Calculated properties

ωB97M-V//PBE0-D3(BJ) run on gas-phase reaction BF3(PH3) → BF3 + PH3 (remark: this method missed its lab check; a ligand is only loosely held) finished: bond dissociation enthalpy (BDE) at 298 K = 9.9 kJ mol⁻¹, G(products) − G(reactants) at 298 K and 1 bar = -22 kJ mol⁻¹, G(products) − G(reactants) at 500 K and 1 bar = -47 kJ mol⁻¹, G(products) − G(reactants) at 700 K and 1 bar = -71 kJ mol⁻¹
PBE0-D3(BJ)//ωB97X-D3(BJ) run on gas-phase EI fragmentation SiF2ClI + e⁻ → [SiF2Cl]⁺ + I + 2e⁻ (remark: not checked against measurements) finished: E_th (thermochemical, 0 K) = 11.92 eV
HSE06 on r2SCAN+rVV10 geometries run on a free-standing (011) film of 6 cation layers cut from polar orthorhombic (Pca21) ZrO2, polar axis c, with 3 H2O taken up on each face and 1 × (H⁺ taken off on the positive face and H⁺ added on the negative face) per 38 Å² cell (remark: not checked against measurements; sensitive to the arrangement of H) finished: vacuum level step across the film (positive-polarization side minus negative-polarization side) = 0.37 eV
rev-vdW-DF2 run on surface reaction PF(ads) → F(ads) + P(ads) on Si-terminated CoSi2(111) (remark: this method missed its lab check) finished: activation energy from the adsorbed reactant = 0.34 eV
r²SCAN run on wurtzite AlN with In on 25% of the cation sites, stress-free, one quasi-random Al36In12N48 cell, lowest unconstrained path found for polarization reversal in 48 formula units (remark: not checked against measurements) finished: switching barrier E_b = 93.6 meV per formula unit
PBEsol run on a (110) superlattice of rutile TiO2 and HfO2, 1 and 3 cation planes in turn, stress-free, space group Pm, the ideal rutile cell's axes a ≤ b, single domain at 0 K and fixed strain (remark: the same calculation in r2SCAN+rVV10 missed its lab check; the cell is polar, so this may be a frozen ferroelectric's response; undoped rutile TiO2 comes out much too soft) finished: smallest principal static dielectric constant ε_s,min = 29.5, second-largest eigenvalue of the total (electronic + ionic) dielectric tensor = 32.2, maximum static dielectric eigenvalue ε_max = 32.3
r2SCAN+rVV10//rev-vdW-DF2 run on elementary step CH2C* + * → CHC* + H* on Ir(111) (remark: the same calculation in rev-vdW-DF2 missed its lab check) finished: activation energy from the adsorbed reactant = 1.46 eV
PBEsol on HSE06 geometries run on diamond cubic silicon, nearest-neighbor N_i–Sn_Si pair, charge 0, spin 1/2, about Cs symmetry, nucleus: Si with 1 N at 1.73 Å and 3 Si at 2.29 to 2.65 Å, with the most spin (remark: sensitive to the k-mesh) finished: Voronoi atomic spin population ρ = 0.236 electrons